Calculated properties

Formula; Space group; System; Functional; Result; observed
Na3BiSe4; I-43m; -; HSE; "calculated maximum bandgap in the neighbourhood of the Fermi energy 1.837 eV; calculated occupied-unoccupied gap 0.856 eV"; -
HfSn3O8; Pmmm; -; GGA-PBEsol; "calculated maximum bandgap in the neighbourhood of the Fermi energy 1.128 eV; calculated occupied-unoccupied gap 1.128 eV"; -
SnGeO4; P21/c; In substituting for Sn, 16.7% In; PBE+D3; "calculated maximum bandgap in the neighbourhood of the Fermi energy 0.738 eV; calculated occupied-unoccupied gap 0.000 eV"; -
Cd4Zn2SSe5; P3m1; neutral selenium-site vacancy (site 3 of 5), simulation box of 36 atoms; HSE06@PBE; "calculated maximum bandgap in the neighbourhood of the Fermi energy 1.741 eV; calculated occupied-unoccupied gap 1.741 eV"; -
Hf3GeO8; P-43m; neutral fluorine interstitial, simulation box of 24 atoms; HSE; "calculated maximum bandgap in the neighbourhood of the Fermi energy 5.367 eV; calculated occupied-unoccupied gap 0.000 eV; net spin magnetisation per cell 0.991 μ_B; maximum local spin moment 0.115 μ_B"; -
Li2ZrTeO6; R3; neutral zirconium-site vacancy, simulation box of 40 atoms; r²SCAN; "calculated maximum bandgap in the neighbourhood of the Fermi energy 2.065 eV; calculated occupied-unoccupied gap 0.000 eV"; undoped Li2ZrTeO6 (R3): band gap = 4.06 eV
CdZnTe2; P3m1; neutral Cd vacancy, 36-atom cell; GGA-PBE; "calculated maximum bandgap in the neighbourhood of the Fermi energy 0.760 eV; calculated occupied-unoccupied gap 0.000 eV"; -
HfSnGe2O8; I-4; aluminum dopant on a germanium site (site 1 of 2), substituted fraction x = 1/8; GGA-PBE; "calculated maximum bandgap in the neighbourhood of the Fermi energy 2.169 eV; calculated occupied-unoccupied gap 0.000 eV"; -